Task: estimate the GGA-PBE result for In₄Ga₄As₃P₅ (Amm2).
Answer: electron band mass 0.03 mₑ